First-principles data

H2 adsorbed on Mo(110) precovered with 2.7 CH2CHCH2 per nm² (1.12 nm² cell) was studied in rev-vdW-DF2, where its shortest H-Mo distance (adsorbate H, surface Mo) equals 1.89 Å and its intra-adsorbate H–H bond length equals 0.89 Å.